Computed values

At the DFT-r2SCAN level, LaRhP (space group I41md) (-0.8% uniaxial strain along [110]) shows a V/N of 20 A^3/atom.
At the DFT-PBEsol level, Ga₂AuZr (space group P4/mmm) shows a V/N of 17 A^3/atom.
At the SevenNet-l3i5 (machine-learned potential) level, Be₃CdSe₃Te (space group R3m) shows an arithmetic mean of the Voigt and Reuss shear moduli of 24.81 GPa, a Hill-averaged Young's modulus of 64.83 GPa, an elastic stiffness c11 of 99.05 GPa, an elastic stiffness c12 of 41.97 GPa, an elastic stiffness c13 of 33.75 GPa and an elastic stiffness c33 of 88.35 GPa.
At the SG4 level, ZnTi₃C (space group Pm3̄m) (remark: without LO-TO splitting) shows a highest phonon wavenumber at q = 0 (without LO–TO splitting) of 727 cm⁻¹.
At the DFT-r2SCAN level, Al₂V₆NbTa₃ (space group R3m) shows a V/N of 15 A^3/atom.
According to DFT-HSE06, RuCrNb₂ (space group Fm3̄m) has a calculated band gap E_g of 0.0 eV.
At the DFT-PBEsol level, Ga₂InAuBa (space group Imm2) shows an electrical resistivity at 300 K of 22 μΩ·cm.
At the DFT-PBEsol level, PdTi₂N (space group R3̄m) shows a V/N of 12 A^3/atom.